{"formula": "monoclinic Ca3Cu2Si4", "sg": "C2/m", "xc": "r2SCAN", "free-carrier plasma frequency [eV]": 3.62, "vF,rms [×10⁵ m/s]": 5.25, "resistivity–mean free path product (ρλ) [×10⁻¹⁶ Ω m²]": 21.7, "minimum plasma energy ħω_p [eV]": 2.14, "Drude plasma energy (maximum over directions) [eV]": 4.43, "electrical resistivity times electron mean free path (ρ·λ) for transport along the best axis [×10⁻¹⁶ Ω m²]": 15.1}